{"compound": "Mg31O32Zn", "space_group": "Pm-3m, cubic", "method": "r²SCAN shifted to the HSE06 gap", "zero-frequency electronic refractive index": 1.69, "electronic part of the relative permittivity (εel)": 2.87, "refractive index at 589 nm": 1.71, "Abbe number Vd": 66, "energy at which direct absorption first reaches 1 per micrometre [eV]": 6.41, "calculated absorption threshold measured from the band-gap energy [eV]": 0.09}
{"compound": "Br5Fr2Mn", "space_group": "I4mm, tetragonal", "method": "HSE", "largest absolute integrated magnetization in any Mn atomic sphere [μB]": 3.95}
{"compound": "ScPd6Au2", "space_group": "P42/mnm", "method": "r²SCAN", "mean Bader charge on scandium atoms [e]": 1.70, "mean Bader charge on palladium atoms [e]": -0.15, "mean Bader charge on gold atoms [e]": -0.39}
{"compound": "PbMgZnF6", "space_group": "P-31c", "method": "r²SCAN", "electron effective mass mn* (density of states) [m0]": 0.63, "Nc at 300 K [per cm³]": 1.3e+19, "energy offset of the second conduction band from the first [eV]": 1.07, "mh* [m0]": 1.3, "mdh* [m0]": 2.1, "NV (300 K) [per cm³]": 7.5e+19}